First-principles data

Q: What does HISS give for a complex of a Hf-on-In substitution and a vacant O site in IGZO in P2/m, No. 10 (ordered cation arrangement, In site coordinated by 6 O (mean bond 2.19 Å), O site coordinated by 1 Ga + 3 In (mean bond 2.15 Å), magnetization 1 μB in the +2 charge state and 0 μB in the +1 charge state, metastable geometry in the +1 charge state) (remark: one charge is never the lowest (negative U); the pair isn't bound at some charges; such values missed their lab check)?
A: The Franck–Condon shift d_FC in charge state +2, from the geometry of charge state +1 is 1.26 eV, the Huang–Rhys factor in charge state +2, starting from the geometry of charge state +1 is 55, the accepting-mode phonon energy ħΩ for charge state +2, along the +2/+1 configuration coordinate is 19 meV, the Franck–Condon shift d_FC in charge state +1, from the geometry of charge state +2 is 0.97 eV, the Huang–Rhys factor in charge state +1, starting from the geometry of charge state +2 is 38 and the accepting-mode phonon energy ħΩ for charge state +1, along the +2/+1 configuration coordinate is 20 meV.

Task: estimate the PBEsol ΔSCF on r2SCAN geometries result for a complex of a N-on-O substitution and a Si-on-Hf substitution in monoclinic hafnium oxide in P21/c, No. 14 (charge +3, on the O site with 3 Hf at 2.04 to 2.14 Å, atom: Si with 4 O at 1.71 to 1.80 Å and 1 N at 1.82 Å, part of the defect) (remark: such values missed their lab check; the frozen core may make Si's shifts 10 to 20% too large).
Answer: Si 2p core-level shift with respect to Si_Hf in the 0 charge state 0.64 eV